{"compound": "InMe3 adsorbed on bare CoSi2(111), ending in a Si-Co-Si trilayer", "system": "coverage 0.91 per nm², intact", "method": "r2SCAN+rVV10", "remark": "at best metastable, as a reacted form is lower in r2SCAN+rVV10", "shortest bond from adsorbate In to surface Co [Å]": 2.98, "largest change in indium-carbon bond length on adsorption [Å]": 0.045}
{"compound": "trimethylindium on clean Co(0001)", "system": "coverage 1.19 per nm², reacted: split into InCH3 (on Co) and 2 × CH3 (on Co), 2 In-C bonds opened", "method": "rev-vdW-DF2", "shortest bond from adsorbate In to surface Co [Å]": 2.52}